DFT results

We ran r²SCAN+rVV10 on (ethylcyclopentadienyl)(pyrrolyl)ruthenium adsorbed on a full inhibitor layer of acetic acid (bound by AcOH + OH* → C2H3O2* + H2O; 0.7 per nm²) on methylated a-SiO<sub>2</sub> representing SiOCH, with surface densities of 2.8 nm⁻² for Si-CH<sub>3</sub> and 1.4 nm⁻² for OH (1.45 nm² cell) (remark: one patch of a glass that a learned potential made; the slab may have a lower form) and found that its shortest adsorbate–surface H–Si distance (H of the adsorbate, Si of the surface) is 3.02 angstrom, its precursor Ru height relative to the top of the undisturbed layer (highest heavy atom) is 0.9 angstrom and its adsorbate net charge from Bader analysis is 0.01 e.